At the RPBE ΔSCF on r2SCAN+rVV10 geometries level, a surface Al atom (bonded to 6 Ni and 4 Al, and to C of the adsorbate; level with the adsorbate-free surface's top heavy atom) beside reacted ZnMe2 (split into CH3Zn (on Al and Ni) and CH3 (on Al and Ni)) on clean NiAl(110) (θ = 1.08 nm⁻²) (remark: its lab check passed, but had no case like this; other products may be lower) shows a core-level Al 2p3/2 binding-energy shift (relative to the substrate's own line) of 0.29 eV.

According to r2SCAN ΔSCF on r2SCAN+rVV10 geometries, a surface Al atom (bonded to 4 O, and to F of the adsorbate; 2.4 Å below the adsorbate-free surface's top heavy atom) beside intact adsorbed MoF6 on a-Al2O3 with OH coverage of 7.2 nm⁻² (θ = 0.90 nm⁻²) (remark: its lab check passed, but had no case like this; one small patch, and a learned potential made the glass; the surface is metastable, as it has a lower form; includes a rearrangement of the slab; at best metastable, as a reacted form is lower; a bond of the surface opens) has a core-level Al 2p3/2 binding-energy shift (relative to the substrate's own line) of 1.00 eV, an initial-state part of the Al 2p3/2 shift (relative to the substrate's own line) of 0.85 eV and a final-state (screening) part of the Al 2p3/2 shift (relative to the substrate's own line) of 0.15 eV.

According to RPBE ΔSCF on r2SCAN+rVV10 geometries, a surface Al atom (bonded to 6 Ru and 4 Al, and to C of the adsorbate; level with the adsorbate-free surface's top heavy atom) beside reacted GaMe3 (split into CH3Ga (on Ru), CH3 (on Ru) and CH3 (on Al and Ru)) on clean RuAl(110) (θ = 1.00 nm⁻²) (remark: its lab check passed, but had no case like this; other products may be lower) has a core-level Al 2p3/2 binding-energy shift (relative to the substrate's own line) of 0.54 eV.

At the r2SCAN ΔSCF on r2SCAN+rVV10 geometries level, a surface Al atom (bonded to 3 N, and to Cl of the adsorbate; 0.1 Å above the adsorbate-free surface's top heavy atom) beside reacted MoO2Cl2 (split into ClMoO2 (on Al and N) and Cl (on Al)) on clean AlN(10-10) (θ = 1.08 nm⁻²) (remark: its lab check passed, but had no case like this; other products may be lower) shows a core-level Al 2p3/2 binding-energy shift (relative to the substrate's own line) of -0.05 eV, an initial-state part of the Al 2p3/2 shift (relative to the substrate's own line) of -0.21 eV and a final-state (screening) part of the Al 2p3/2 shift (relative to the substrate's own line) of 0.16 eV.